Within SevenNet-0 (machine-learned potential), Sc6Ir3RhCu2 (space group Cm) is found to have a cell volume per atom of 17.1 Å³/atom.
A Cr dopant on a vanadium site (Cr_V) in calcium metavanadate (space group C2/m) (25% Cr) was studied in LDA, where its total spin magnetic moment of the cell equals 1 μB and its max. atomic spin moment ms equals 0.874 μB.